Calculated properties

| Compound | Case | Functional | Remark | (+1/0) charge transition level above the a-HfO2 VBM [eV] |
|---|---|---|---|---|
| V_O–F complex near the a-HfO2/a-SiO2 interface | in the amorphous SiO2, 1.5 Å away from interface 1 | r2SCAN | one site in one model; a metastable level in HSE06; the same calculation in HSE06 missed its lab check | 4.01 |